Computed values

Compound; Space group; Case; Method; Remark; Result
amorphous In-Ga-Zn oxide (In:Ga:Zn = 1:1:4); -; "O atom (bonded to 1 Ga and 2 Zn; 3.59 Å from the defect) at an O vacancy holding one H (charge +1; as H on metal; the missing O was bonded to 1 In and 3 Zn; nearest metals Zn at 1.7 Å, Zn at 1.9 Å, In at 2.2 Å, Zn at 2.5 Å and Ga at 3.6 Å)"; DFT-r2SCAN; "not checked against measurements; a learned potential made the glass; without the cell's charged background, about 0.2 eV higher per unit of positive charge; with the core hole its sign may differ"; "O 1s XPS binding energy shift (initial-state approximation) referenced to the mean of all O sites in the defect-free film -0.21 eV; initial-state O 1s core-level shift (CLS) from the same atom's binding energy in the pristine structure -0.01 eV"
Bi-doped Ge (Fd-3m, 2.0×10²⁰ cm⁻³, 0.463 at.% substitutional Bi); -; neutral dopants in a periodic supercell, undoped r2SCAN lattice parameters, without SOC, CBM taken at L; DFT-r2SCAN; not checked against measurements; "conduction valley offset ΔEΓ from the band edge (undoped host) -0.062 eV; shift of the Γ-point conduction band valley relative to EC after doping 0.006 eV; conduction valley offset ΔEΔ from the band edge at k/kX = 0.81 in the undoped crystal 0.346 eV; doping-induced change in the Δ-valley energy (k = 0.81 ΓX) relative to the conduction band edge -0.006 eV"
hexagonal germanium(IV) oxide; -; oxygen divacancy (V_O–V_O), charge +1, spin 1/2, about C1 symmetry, nucleus: O with 2 Ge at 1.73 to 1.76 Å, 3.47 Å from the atom with the most spin; PBEsol on HSE06 geometries; this charge is never the stable one; "isotropic hyperfine parameter a for ¹⁷O -25.3 MHz; A_dip(¹⁷O) (A∥ = A_iso + 2A_dip) -8.28 MHz; nuclear quadrupole coupling constant of ¹⁷O -7.03 MHz; Voronoi spin population of the atom 0.051 electrons"
c-C5H5(a) + O(a) → c-[CCHCHCHCH](a) + OH(a) on Mo(321); -; -; rev-vdW-DF2; not checked against measurements; energy change of the surface reaction, each species adsorbed on its own 0.50 eV
Ni segregated at the fcc Rh Σ5 (210)[001] symmetric tilt GB; -; substitutional (Rh replaced), solute loading 1.24 atoms per nm²; LDA + Landauer transport; "the same calculation in r2SCAN missed its lab check on pure metals' clean boundaries; what a magnetic solute adds depends strongly on the functional; the functionals differ on the solute's moment; may not be converged; its magnetic state is unsure"; "spin-up specific resistance 0.695 fΩ m²; specific resistance for spin-down electrons 0.695 fΩ m²"
single I-for-W substitution 3.1 Å under the terminating Si plane of tetragonal WSi2(112); -; -; RPBE on rescaled rev-vdW-DF2 geometries; "the same calculation in rev-vdW-DF2 missed its lab check on pure metals; metastable, as a structure with a displaced host atom lies over 1 eV lower"; reaction energy for substituting I for W, consuming HI(g) and yielding ½ H2(g) and W(s) 6.55 eV
clean α-Al2O3(0001); -; "F atom (bonded to W, and to Al of the surface; F-W 2.22 Å, F-surface Al 1.75 Å) of intact adsorbed WF6, at a coverage of 0.73/nm²"; r²SCAN on r²SCAN+rVV10 geometries; "partly dissociated, with a bond stretched by over 18%; at best metastable, as a reacted form is lower; a bond of the surface opens"; "initial-state Bader charge of F (no core hole) -0.79 e; F Bader charge (core-hole state, incl. hole charge) -0.02 e; gain in QTAIM electron population of the adsorbate due to the core hole (exaggerates the charge transfer) 0.15"
α-quartz SiO2(0001) with a silanol number of 9.7 OH/nm² (all geminal); -; etch step (*O)2SiF(OH) + HCl(g) → (*O)2SiClF + H2O(g) (HCl replacing OH), computational cell spanning 1.44 nm² in the surface plane; transition-state theory on RPBE//r²SCAN+rVV10; r2SCAN+rVV10 missed its lab check on barriers; "base-10 logarithm of the reaction rate in s⁻¹ per unoccupied site, starting from the gaseous reactant at 1 Torr and 25 °C -24.9; base-10 logarithm of the reaction rate in s⁻¹ per unoccupied site, starting from the gaseous reactant at 1 Torr and 250 °C -13.4; base-10 logarithm of the reaction rate in s⁻¹ per unoccupied site, starting from the gaseous reactant at 1 Torr and 600 °C -7.3"
reaction CrO2Br2(g) + e⁻ → CrO2Br(g) + Br⁻(g); -; -; CCSD(T)//ωB97X-D3(BJ); "not checked against measurements; some of this molecule's thresholds have a large triples correction; spin-contaminated"; thermochemical onset at 0 K -0.38 eV
silicon incorporated substitutionally at one lattice site 1.9 Å into ferromagnetic cobalt from its (0001) surface; -; -; BEEF-vdW on rescaled rev-vdW-DF2 geometries; the same calculation in rev-vdW-DF2 missed its lab check on pure metals; "E_sub (Si from Si(s), Co to FM Co(s)) -0.70 eV; solute segregation energy (zero at the corresponding site 4.0 Å deep, negative where this site is more stable) 0.14 eV"
zircon-type hafnium(IV) silicate; -; La substituting for Si (La_Si), chemical potentials referenced to the elemental phases; r²SCAN with HSE06 band edges; "not converged with the cell's size; not checked against measurements"; "energy of defect formation with the Fermi level at the gap centre 4.53 eV; energetically most favorable charge state, Fermi level halfway between VBM and CBM -1 e"
bare Ru(0001) surface; -; "reaction Hf(NEtMe)4 → Hf(NEtMe)3* + NEtMe* (Hf(NEtMe)4 = tetrakis(ethylmethylamido)hafnium) at a full inhibitor layer of bis(dimethylamino)dimethylsilane (bound by SiMe2(NMe2)2 → SiC6H17N2* + ½ H2; 1.9 per nm²), less one molecule per cell,, at a gas pressure of 10 Pa, in a 1.57 nm² simulation cell"; transition-state theory on optB88-vdW//r²SCAN+rVV10; "not checked against measurements; an unconfirmed saddle; with estimated vibrations"; log k (base 10, k in s⁻¹) for the surface reaction from the adsorbed state at 250 °C -4.3
carbon; Fd-3m, cubic; interstitial Na (Na_i); DFT-r2SCAN; a lower state may be missing; "number of unpaired electrons per defect of charge +1 0.0; number of unpaired electrons per defect of charge 0 1; local magnetic moment on the Na atom in charge state 0, within its PAW sphere 0.00 μ_B"
IGZO; R3m, rhombohedral; Nb substituting for Ga (Nb_Ga), ordered cell, defect charge +2, defect density 1e20 cm⁻³, scattering by free carriers not included; r²SCAN + T-matrix and Boltzmann transport; "this method missed its lab check on dopants that give free carriers; the defect's scattering is probably a little low; the real, disordered material conducts heat much less well"; "average inverse relaxation time for phonon-defect scattering at 0.5 THz (force-constant change ΔK only) 0.0099 ns⁻¹; average inverse relaxation time for phonon-defect scattering at 1 THz (force-constant change ΔK only) 0.15 ns⁻¹; average inverse relaxation time for phonon-defect scattering at 1.5 THz (force-constant change ΔK only) 0.76 ns⁻¹; average inverse relaxation time for phonon-defect scattering at 2 THz (force-constant change ΔK only) 2.8 ns⁻¹; average inverse relaxation time for phonon-defect scattering at 3 THz (force-constant change ΔK only) 44 ns⁻¹; average inverse relaxation time for phonon-defect scattering at 4 THz (force-constant change ΔK only) 56 ns⁻¹"
gas-phase SnBrI2 fragmenting into SnBrI and atomic iodine; -; -; PBE0-D3(BJ)//ωB97X-D3(BJ); not checked against measurements; 0 K bond dissociation energy 1.08 eV
amorphous In-Ga-Zn oxide (In:Ga:Zn = 1:3:2); -; "O atom (bonded to 2 In and 1 Ga; 3.45 Å from the defect) at interstitial H (charge +1; as a hydroxyl; nearest metals Ga at 2.4 Å, In at 2.7 Å, In at 2.7 Å, Ga at 3.0 Å and Zn at 3.3 Å)"; HSE06 on r²SCAN geometries; "such values missed their lab check; a learned potential made the glass; the sign means little, as η is near 1"; C_Q(¹⁷O) 3.89 MHz
bare Ir(111) surface; -; etch step ClF3(g) → Cl (on 3 Ir) + 3 F (each on 1 Ir) (ClF3 breaking its Cl-F bond), simulation cell with a 1.02 nm² cross-section parallel to the surface; r²SCAN+rVV10; not checked against measurements; reaction energy referenced to the separated reactants -7.31 eV
surface reaction CH3C(CH2)NC(CH3)N_ads → CH3C(CH2)N_ads + CH3CN_ads over Cu(111); -; -; harmonic transition-state theory on rev-vdW-DF2; this method missed its lab check on barriers; "log10(kf/s⁻¹) at 200 °C 1.6; log10(kf/s⁻¹) at 300 °C 3.7; log10(kf/s⁻¹) at 400 °C 5.2; log10 of the reverse reaction rate per site in s⁻¹ at unit coverages and 300 °C 7.5"
Ir(CH2CHCH2)(CO)2 on Al/Ir-terminated IrAl(110); -; -; rev-vdW-DF2; -; "minimum adsorbate–surface Ir–Al distance 2.45 Å; shortest Ir-Ir bond length at the adsorbate/surface interface 2.81 Å; minimum adsorbate–surface C–Ir distance 1.97 Å; maximum Ir-C bond length within the adsorbate 2.18 Å; intra-adsorbate C–C bond length 1.42 Å; intra-adsorbate C–O bond length 1.19 Å"
V_O with added F near the a-HfO2/a-InGaZnO4 interface; -; distance from interface 1 into the amorphous HfO2: 1.1 Å; DFT-HSE06; "one site in one model; shallow levels aren't counted; includes a wider rearrangement of the stack"; charge state stable throughout the band gap of amorphous InGaZnO4 1 e
gaseous SiF2ClI; -; name: chlorodifluoroiodosilane; ωB97M-V//ωB97X-D3(BJ); -; "vertical ionization energy 10.45 eV; AIE 10.04 eV"
clean AlN(10-10); -; Mg atom (bonded to 4 C, and to 2 N and Al of the surface) of intact adsorbed MgCp2, at a coverage of 1.08/nm²; r²SCAN ΔSCF on r²SCAN+rVV10 geometries; "its lab check passed, but had no case like this; partly dissociated, with a bond stretched by over 18%; its calibration, in a metal, may not carry over"; EB(Mg 2p3/2) (adsorbate-free surface E_vac = 0, calibrated to one experimental line) 55.87 eV
gaseous B(CF3)3; -; name: tris(trifluoromethyl)borane; binary-encounter-Bethe (BEB) theory on Hartree-Fock orbitals with an ωB97M-V threshold; "not checked against measurements; its ionization threshold is unsure"; "total cross section for ionization by electron impact at 200 eV 12.6 Å²; total cross section for ionization by electron impact at 500 eV 8.58 Å²; total cross section for ionization by electron impact at 1000 eV 5.54 Å²"
Sr/Sn co-substituted wurtzite GaN with cation-site fractions of 25% Sr and 25% Sn; -; no applied stress, one quasirandom Ga24Sr12Sn12N48 supercell, single-domain homogeneous reversal by way of the h-BN-type structure; r²SCAN+rVV10; "not checked against measurements; a structure has almost no gap, so the k-mesh may be too coarse; an electronic state is unsure"; "ΔEsw (switching barrier) 277.4 meV per formula unit; ΔE between final and initial polarization states, E_final − E_initial, with dopants kept on their original sites -6.7 meV per formula unit"